Compound, Symmetry, System, Method, Result
ZrHfBa₂Si₂O₁₀, "P1̄, #2", -, PBEsol, mean NN distance 1.844 Å; unit-cell parameter b 5.875 Å; average nearest-neighbor distance around Zr (CN = 6) 2.104 Å
Sn4SeTe7, Cm, on the lattice of Mo4SeTe7, r2SCAN+rVV10, mean NN distance 2.831 Å; mean bond length between the Sn site and its 6 nearest neighbours 3.036 Å
RhTi3, Pm-3m, on the lattice of RhAl3, r2SCAN, mean NN distance 2.717 Å; mean bond length between the Ti site and its 12 nearest neighbours 2.717 Å
ErInCu4, F-43m, on the lattice of ErAuCu4, PBEsol, mean NN distance 2.614 Å; mean bond length between the In site and its 16 nearest neighbours 2.935 Å